Computed values

Calculations on rhombohedral BiK$_{2}$CsF$_{6}$ (R3, no. 146) (external pressure of 1.5 GPa) with DFT-r2SCAN yield a lattice parameter a of 6.712 Å, a calculated density of 4.371 g/cm3, an average nearest-neighbor distance of 2.371 Å, a shortest K–neighbor distance in the first coordination shell of 2.536 Å, a maximum distance from K to its first-shell neighbors of 2.647 Å and a volume change of -6.534 %.
Calculations on orthorhombic Mg$_{2}$Ba$_{2}$SeS$_{3}$ (Pmm2, no. 25) with DFT-r2SCAN yield a lattice parameter a of 4.286 Å, a lattice parameter b of 5.091 Å, a unit-cell edge length c of 9.631 Å, a calculated density of 3.938 g/cm3, an average nearest-neighbor distance of 2.690 Å and a mean Ba–neighbor distance (7 nearest neighbors) of 3.311 Å.